Computed values

r²SCAN run on ZB gallium arsenide, S atom occupying an As lattice site next to a N atom occupying an As lattice site, charge state +1 (remark: such values missed their lab check, which had only other elements; one k-point can split like atoms by about 0.3 eV) finished: initial-state Ga 2p binding-energy shift from the perfect crystal (one atom 1.3 Å from the defect's centre) = 1.13 eV, initial-state Ga 2p binding-energy shift from the perfect crystal (mean over 2 atoms 2.9 Å from the defect's centre) = 0.66 eV, initial-state Ga 2p binding-energy shift from the perfect crystal (mean over 2 atoms 3.2 Å from the defect's centre) = 0.61 eV, initial-state Ga 2p binding-energy shift from the perfect crystal (one atom 3.9 Å from the defect's centre) = 0.67 eV, initial-state Ga 2p binding-energy shift from the perfect crystal (one atom 4.3 Å from the defect's centre) = 0.74 eV